First-principles data

romarchite (tin monoxide), complex formed by a missing O atom and a substitutional K impurity at the Sn site, charge +1, atom: K with 3 O at 2.60 to 2.62 Å, part of the defect by PBEsol ΔSCF on r2SCAN geometries (remark: such values missed their lab check, which had only other elements) → core-level K 2p binding-energy shift (relative to K on Sn's site at charge -1) 0.75 eV